Calculations on As at the O position in HfZrO4 (Cmmm, orthorhombic) (occupying the 4g lattice site, whose first shell has 1 hafnium and 2 zirconium atoms at 2.10 Å on average, with atoms taken from and returned to the pure elements) with hybrid DFT (HSE06) (remark: an unsure finite-size correction; not checked against measurements) yield a formation energy with Fermi level at valence band top (charge +7) of -7.12 eV.

With RPBE//r2SCAN+rVV10, we obtain for the ligand transfer O* + MoF6 → O-MoF5* + F*, which hands F to a top Y atom (originally bonded to 5 O) on bare bixbyite Y2O3(111) (1.94 nm² cell) (remark: not checked against measurements) an adsorption energy before reaction (negative if bound) of -1.80 eV.

With DFT (r2SCAN), we obtain for a Ga atom (bonded to 4 O; 3.17 Å from the defect) at interstitial H (charge -1; as H on metal; nearest metals Zn at 1.6 Å, Zn at 1.8 Å, Ga at 3.2 Å, Ga at 3.4 Å and Zn at 3.5 Å) in Ga-Zn-O in the amorphous phase (Ga:Zn at. ratio 1:2) (remark: not checked against measurements; a learned potential made the glass; usually not the lowest form at this charge; includes a lasting rearrangement of the glass; without the cell's charged background, about 0.2 eV higher per unit of positive charge; with the core hole its sign may differ) an initial-state Ga 1s binding-energy shift (relative to its element's mean in the defect-free film) of 0.10 eV and an initial-state Ga 1s binding-energy shift (relative to the same atom without the defect) of -0.21 eV.

With RPBE, we obtain for migration of the Re(Ta)–v(Ta) pair in θ-TaN (path: the lowest for long-range travel within one plane) (remark: a rival form or path lies close; not checked against measurements) a lowest principal value of the saddle's elastic dipole less the ground state's orientation average (positive if it expands the crystal) of 7.5 eV, a middle principal value of the saddle's elastic dipole less the ground state's orientation average (positive if it expands the crystal) of 10.0 eV and a highest principal value of the saddle's elastic dipole less the ground state's orientation average (positive if it expands the crystal) of 20.0 eV.